compound & functional & result \\
\hline
Si diffusion via the O–Si⁴⁺–O path at the +1.1%-strained SiO2/Si(110) interface (model A, hop around site 8, ∠Si–O–Si = 129° and 153°) & r²SCAN (VASP, on a learned potential's structure) & formation energy E_f relative to the atom in bulk crystalline Si 3.69 eV; E_final − E_initial for the jump -0.119 eV \\
O2 on O-precovered 1 ML Os/Co(0001) (3/4 ML O, +8% strain) & the mean of r²SCAN and BEEF-vdW & activation energy for O2 dissociation 0.92 eV; O2 adsorption energy (dissociative) -2.49 eV \\
Se_Si defect coordinated to 1 Ni and 3 Si at site 1 in plane 1 of Si/a-Ni0.50Si0.50 junction sample 4 & PET-MAD (a learned potential, unrelaxed) & E_seg relative to the bulk -1.32 eV \\
Σ5(310) grain boundary in Cu with C in hole 1 and C in hole 3 and C for its roomy atom, in a 2-fold cell & r²SCAN (our DFT code, relaxing) & ΔE_seg per defect -1.12 eV; grain boundary energy (GBE) -0.362 J/m^2; excess volume per unit area 0.904 Å; specific grain boundary resistance 0.9281 fΩ m² \\
(10-14) grain boundary in ruthenium with fluorine replacing the host atom at the compressed site & r²SCAN & ΔE_seg per defect -2.59 eV; grain boundary energy (GBE) 0.338 J/m^2; excess volume per unit area 0.588 Å; specific grain boundary resistance 0.7747 fΩ m² \\
oxygen jump along the Si²⁺–O–Si⁴⁺ bridge (across 30, Si–O–Si angle of 160°) with the bridging oxygen replaced by CH2 at the +7.0% strained SiO2/Si(001) interface (model B) & PET-MAD (a learned potential) & E_final − E_initial for the jump -0.692 eV; energy barrier for the hop 2.18 eV \\
O* on strained Fe(110) (ε = -4.9%) & r²SCAN (our DFT code) & E_ads(O) at 1/4 ML -3.62 eV; energy of adsorption of additional oxygen from 1/4 up to 1/2 monolayer coverage -1.96 eV; energy of adsorption of additional oxygen from 1/2 up to 1 monolayer coverage -1.18 eV; wavenumber of the perpendicular mode of adsorbed O at 1/4 ML 501 1/cm \\
phosphorus interstitial at site 2 (3 Zr and 3 Si neighbours) in an amorphous Zr0.50Si0.50 contact layer on silicon (sample 2) & HSE06 (VASP, unrelaxed) & E_seg relative to the bulk -0.0879 eV; change in electron Schottky barrier height 0.0286 eV \\
C hopping along Si¹⁺-O-Si⁴⁺ at a Si(110)/SiO2 interface, model A (across 8: Si-O-Si 135°) at -0.1% strain & PET-MAD (a learned potential) & E_final − E_initial for the jump 2.04 eV; energy barrier for the hop 2.11 eV \\
oxygen on a monolayer of Li on Ag on Mg(0001) at -1% strain & PET-MAD (a learned potential) & E_ads(O) at 1/4 ML -5.39 eV; energy of adsorption of additional oxygen from 1/4 up to 1/2 monolayer coverage -3.67 eV; energy of adsorption of additional oxygen from 1/2 up to 1 monolayer coverage -3.40 eV; wavenumber of the perpendicular mode of adsorbed O at 1/4 ML 257 1/cm \\
O* on strained Pt(111) (ε = +10%) & PET-MAD (a learned potential) & E_ads(O) at 1/4 ML -2.80 eV; energy of adsorption of additional oxygen from 1/4 up to 1/2 monolayer coverage -2.32 eV; energy of adsorption of additional oxygen from 1/2 up to 1 monolayer coverage -1.29 eV; wavenumber of the perpendicular mode of adsorbed O at 1/4 ML 332 1/cm \\
Σ9(221) grain boundary in Mo, second form, with its roomy atom taken out, in a 2-fold cell & PET-MAD (a learned potential) & ΔE_seg per defect -0.186 eV; grain boundary energy (GBE) 2.76 J/m^2; excess volume per unit area 0.380 Å \\
oxygen on Ru(0001) & BEEF-vdW (Quantum ESPRESSO) & E_ads(O) at 1/4 ML -2.74 eV; energy of adsorption of additional oxygen from 1/4 up to 1/2 monolayer coverage -2.16 eV; energy of adsorption of additional oxygen from 1/2 up to 1 monolayer coverage -1.59 eV; ΔWF at 1/4 ML coverage 0.36 eV; wavenumber of the perpendicular mode of adsorbed O at 1/4 ML 472 1/cm \\
phosphorus impurity occupying germanium site 3 in plane 5, surrounded by 2 Ge and 2 Si, at an amorphous Ti0.50(Si,Ge)0.50 contact on Si0.5Ge0.5 (sample 22) & HSE06+SOC & E_seg relative to the bulk -0.437 eV; change in electron Schottky barrier height -0.886 eV \\
O hopping along Si⁰-Si¹⁺-O at a Si(001)/SiO2 interface, model A (entry 16: Si-Si 2.34 Å, Si-O-Si 139°) with charge +1 & PET-MAD (a learned potential) & formation energy E_f with respect to the atom in crystalline silicon and a host of the same charge -0.376 eV; E_final − E_initial for the jump 4.49 eV \\
In for Si in plane 4 (site 4, with 4 Si as neighbours) at a contact of amorphous Ti0.50Si0.50 on Si, sample 3 & r²SCAN & volume increase due to the dopant 8.09 Å³; residual energy E_res after removing the dopant 0.0010 eV; absolute residual ΔV after dopant removal 0.098 Å³ \\
O_ads on (111)-oriented Al & r²SCAN (our DFT code, free layers: 2, k points: 12, layers: 4) & E_ads(O) at 1/4 ML -4.58 eV; energy of adsorption of additional oxygen from 1/4 up to 1/2 monolayer coverage -4.91 eV; ΔWF at 1/4 ML coverage -0.13 eV; wavenumber of the perpendicular mode of adsorbed O at 1/4 ML 392 1/cm \\
Al(OH) insertion step at the H3Si–OH bond & OrbMol (a learned potential, on PBE0 structures) & E(separated reactants) − E(complex) 28.47 kJ/mol; insertion TS energy relative to isolated reactants 56.39 kJ/mol; overall reaction energy -113.70 kJ/mol \\
a-Ti0.50Si0.50/Si contact sample #10 with Si-site Se in the film (site #3, neighbors 4 × Ti, 1 × Si) & r²SCAN (VASP, relaxed) & E_seg relative to the bulk -2.27 eV; change in electron Schottky barrier height 0.121 eV; volume increase due to the dopant 3.00 Å³ \\
a Σ17(410) grain boundary in Cu with S for its roomy atom and its tight atom taken out & PET-MAD (a learned potential) & ΔE_seg per defect -0.949 eV; excess volume per unit area 1.02 Å \\
substitutional Ga on Ge site 11 (5 Ti, 2 Ge and 1 Si neighbors) in the amorphous Ti0.50(Si,Ge)0.50 contact film on Si0.5Ge0.5 (sample 11) & r²SCAN (VASP, relaxed) & E_seg relative to the bulk -0.51 eV; change in electron Schottky barrier height -0.00594 eV; volume increase due to the dopant -2.70 Å³ \\
O2 on -4.8%-strained Re(0001) at an oxygen coverage of 1/2 ML & the mean of r²SCAN and BEEF-vdW & activation energy for O2 dissociation 0.29 eV; O2 adsorption energy (dissociative) -5.36 eV; initial work function before O2 adsorbs 5.95 eV \\
B hopping along Si²⁺-O-Si⁴⁺ at a Si(001)/SiO2 interface, model A (across 27: Si-O-Si 161°) at -2.0% strain with charge +1 & r²SCAN (CP2K, on a learned potential's structure) & formation energy E_f with respect to the atom in crystalline silicon and a host of the same charge 2.57 eV; energy barrier for the hop 0.923 eV \\
O* on strained Hf(0001) (ε = -2%) & BEEF-vdW (VASP) & E_ads(O) at 1/4 ML -5.76 eV; energy of adsorption of additional oxygen from 1/4 up to 1/2 monolayer coverage -5.62 eV; ΔWF at 1/4 ML coverage -0.12 eV; wavenumber of the perpendicular mode of adsorbed O at 1/4 ML 429 1/cm \\
O hopping along Si²⁺-NH(for O)-Si²⁺ at a Si(001)/SiO2 interface, model A (across 10: Si-O-Si 139°) at +6.0% strain & PET-MAD (a learned potential) & formation energy E_f relative to the atom in bulk crystalline Si 2.15 eV; energy barrier for the hop 1.23 eV \\
Mo Σ17(410) GB (configuration 2) with two C interstitials, in positions 1 and 2 & PET-MAD (a learned potential) & ΔE_seg per defect -1.87 eV; grain boundary energy (GBE) 0.609 J/m^2; excess volume per unit area 0.404 Å \\
Si hopping along Si⁰-Sn(for Si³⁺)-O at a rough Si(001)/SiO2 interface (entry 25: Si-Si 2.37 Å, Si-O-Si 141°) & PET-MAD (a learned potential) & formation energy E_f relative to the atom in bulk crystalline Si 3.51 eV; E_final − E_initial for the jump -1.06 eV \\
S for Ge in plane 3 (site 5, with 4 Si as neighbours) at a contact of amorphous Ti0.50(Si,Ge)0.50 on Si0.5Ge0.5, wide sample 1 & r²SCAN (VASP, relaxed) & E_seg relative to the bulk -0.917 eV; change in electron Schottky barrier height -0.421 eV; volume increase due to the dopant 0.375 Å³ \\
O adsorbed on monolayer V on Ru/Os(0001) under -4% strain & PET-MAD (a learned potential) & E_ads(O) at 1/4 ML -6.28 eV; energy of adsorption of additional oxygen from 1/4 up to 1/2 monolayer coverage -5.90 eV; energy of adsorption of additional oxygen from 1/2 up to 1 monolayer coverage -4.95 eV; wavenumber of the perpendicular mode of adsorbed O at 1/4 ML 545 1/cm \\
S for Si in the film (site 1, with 2 Ti and 4 Si as neighbours) at a contact of amorphous Ti0.50Si0.50 on Si, sample 6 & a tunnelling model on r²SCAN (VASP, relaxed) & log10(ρc [Ω·cm²]) -9.35 \\
Σ3(111) grain boundary in Cu with B in hole 1 and B for its roomy atom & r²SCAN (CP2K, on a learned potential's structure) & specific grain boundary resistance 0.4794 fΩ m² \\
Σ3(112) grain boundary in Mo with S for its roomy atom and its tight atom taken out & LDA (SIESTA, on a learned potential's structure, single-ζ) & specific grain boundary resistance 1.186 fΩ m² \\